Calculated properties

When Sc3Pd2Mg in P4/mmm, tetragonal is calculated with r²SCAN, the out-of-plane (c-axis) ρλ product is 19.15 10⁻¹⁶ Ω m².
When Ca2Mg3La in P4/mmm, tetragonal is calculated with r²SCAN, the out-of-plane (c-axis) ρλ product is 27.33 10⁻¹⁶ Ω m².
We ran GGA-PBEsol on Zr3AuZn2 in P4/mmm, tetragonal and found that its out-of-plane (c-axis) ρλ product is 19.65 10⁻¹⁶ Ω m².
We ran r²SCAN on Ti4GaGe in P4/mmm, tetragonal (on the lattice of V4GaGe) and found that its out-of-plane (c-axis) ρλ product is 15.49 10⁻¹⁶ Ω m².
We ran GGA-PBEsol on Sc3Pt2In in P4/mmm, tetragonal and found that its out-of-plane (c-axis) ρλ product is 11.83 10⁻¹⁶ Ω m².
We ran r²SCAN on BaScMg2In2 in P-3m1, trigonal and found that its out-of-plane (c-axis) ρλ product is 44.34 10⁻¹⁶ Ω m².
We ran r²SCAN on YCu2As2 in P-3m1, trigonal and found that its out-of-plane (c-axis) ρλ product is 13.21 10⁻¹⁶ Ω m².
We ran r²SCAN on SrCuIn2Sn in I4mm, tetragonal (on the lattice of SrAgIn2Sn) and found that its out-of-plane (c-axis) ρλ product is 81.14 10⁻¹⁶ Ω m².
When CaLa2GeO in P4/mmm, tetragonal is calculated with r²SCAN, the out-of-plane (c-axis) ρλ product is 13.64 10⁻¹⁶ Ω m².
When MgHfZn4 in P6/mmm, hexagonal is calculated with r²SCAN, the out-of-plane (c-axis) ρλ product is 13.03 10⁻¹⁶ Ω m².
We ran r²SCAN on TiNb2CN2 in P-3m1 and found that its out-of-plane (c-axis) ρλ product is 7.005 10⁻¹⁶ Ω m².
When Hf3RhCu2 in P4/mmm, tetragonal is calculated with r²SCAN, the out-of-plane (c-axis) ρλ product is 11.69 10⁻¹⁶ Ω m².